{"compound": "Zn2SnGeO6", "space_group": "R3, No. 146", "method": "PBEsol+D3(BJ)", "remark": "doubtful: it includes the strain energy of another functional's geometry", "E_form [eV per atom]": -1.8}
{"compound": "RuPd2Ni3Si3", "space_group": "Amm2, No. 38", "method": "PBEsol", "E_form [eV per atom]": -0.6}